Computed values

According to LAK on r²SCAN geometries, an In atom (bonded to 6 O at 2.09 to 2.29 Å) in low-density a-InGaZnO4 (ρ = 5.53 g/cm³) (defect-free quenched configuration #3) (remark: such values missed their lab check, which had only other elements; a learned potential made the glass) has a ¹¹⁵In C_Q of -229 MHz.